DFT results

| Crystal | Case | Functional | Remark | Result |
|---|---|---|---|---|
| freestanding ZrO₂ membrane with (101) faces and 8 cation layers, derived from the polar oIII polymorph (Pca2_1) | polar axis c, with 2 × (OH⁻ added on the positive face and H⁺ added on the negative face) per 37 Å² cell | r2SCAN on r2SCAN+rVV10 geometries | not checked against measurements; includes the effect of the field from its faces' net charge; the bare film is only metastable; it may have no barrier to the lower form; only metastable | adsorption energy ΔE_ads of H₂O on the bare slab, normalized per pair of surface charges added (negative if stabilizing) -2.119 eV |
| freestanding (111)-oriented nonpolar Pbcn Hf₀.₅Zr₀.₅O₂ thin film with a thickness of 5 cation layers | indexed on a 4.9 × 5.7 × 5.2 Å cell, Hf and Zr in alternate planes, with 2 × (O replaced by NH) on each face per 48 Å² cell | PBEsol on r2SCAN+rVV10 geometries | not checked against measurements; the bare film is only metastable; it may have no barrier to the lower form; only metastable | reaction energy ΔE per replacement of O with NH on the pristine film, consuming NH₃ and releasing H₂O (negative if favourable) 1.126 eV |